Calculated properties

| Crystal | System | Functional | Remark | Isotropic part of the 14N hyperfine tensor at the atom with the largest spin, charge state 0 [MHz] |
|---|---|---|---|---|
| oxygen vacancy with incorporated nitrogen near the interface between amorphous HfO2 and the amorphous SiO2 beneath it | in the amorphous HfO2, 2.0 Å away from interface 1 | HSE06 hybrid DFT | one site in one model; this method missed its lab check | 27.2 |